First-principles data

Task: estimate the r2SCAN+rVV10 result for C10H20Cl2CuN4O10 [P-1].
Answer: bulk-to-shear modulus ratio 2.53, longitudinal acoustic velocity 4.05 km s⁻¹, v<sub>t</sub> 2.06 km s⁻¹, v<sub>m</sub> 2.31 km s⁻¹, Debye temperature (Θ<sub>D</sub>) 329 K and amorphous limit of the lattice thermal conductivity 1.0 W/(m K)